K2Re3S6 (C2/c), carriers: electrons by HSE06 with spin-orbit coupling where it matters, over all directions => electron band mass 2.63 m₀
BaCu3Si2 (C2/m, monoclinic) by DFT (r2SCAN) => density 5.97 g/cm3, energy relative to competing phases 66 meV per atom, cohesive energy per atom 4.08 eV atom⁻¹, density of states at the Fermi level 0.41 per eV per atom
Ag7Cd4SnGe4S16 (P1, triclinic) by r2SCANh => max. atomic moment 0.15 μ_B, saturation magnetic polarisation Js 0.00 T, E(lowest non-FM order) − E(FM) -4 meV per magnetic atom
Ag5SiO4 (Pnnm, orthorhombic) by DFT (r2SCAN) => total magnetic moment per atom 0.0 μB/atom